orthorhombic silver difluoride | r2SCANh | formation enthalpy -1.33 eV/atom [experimental value: formation enthalpy = -360 kJ/mol (298 K)]
monoclinic KTl4AgS3 in Cm | r2SCAN+rVV10 | formation enthalpy -0.47 eV/atom